DFT results

According to r2SCAN with HSE06's shift, amorphous HfO2–Ta2O5–La2O3 (93.6 mol% HfO2, 3.7 mol% Ta2O5, 2.7 mol% La2O3) (remark: a learned potential made the glass) has a calculated Tauc band gap of 5.17 eV and an index of refraction (n) for 633 nm light of 2.090.

According to r2SCAN with HSE06's shift, amorphous Ga18Ge25As27Se30 (at.%) (remark: a learned potential made the glass; this method failed a lab check: Tauc gap, between like materials) has a calculated Tauc band gap of 0.654 eV.

According to r2SCAN with HSE06's shift, amorphous Sn35Zn34Al31 oxide (remark: a learned potential made the glass) has an index of refraction (n) for 633 nm light of 1.929.

At the r2SCAN+D3 level, amorphous Ge8As27Te53.3Se11.7 (at.%) (remark: a learned potential made the glass) shows an energy of formation of 0.0648 eV atom⁻¹.

According to r2SCAN with HSE06's shift, amorphous Ga16Ge40Te31S13 (at.%) (remark: a learned potential made the glass) has an index of refraction (n) for 1550 nm light of 4.108.

According to r2SCAN+rVV10, amorphous Ag23As26Se51 (at.%) (remark: a learned potential made the glass) has a density of 5.671 g/cm^3, an E of 27.3 GPa, a mean coordination number (MCN) of 3.59, an average bond distance of 2.601 Å and a formation energy E_f of -0.0464 eV atom⁻¹.

According to r2SCAN, amorphous La2O3–TiO2 (58.7 mol% La2O3, 41.3 mol% TiO2) (remark: a learned potential made the glass) has a zero-frequency dielectric constant of 24.5.

According to r2SCAN with HSE06's shift, amorphous Ge23Sb28P14Te35 (at.%) (remark: a learned potential made the glass; this method failed a lab check: Tauc gap, between like materials) has a calculated Tauc band gap of 0.375 eV.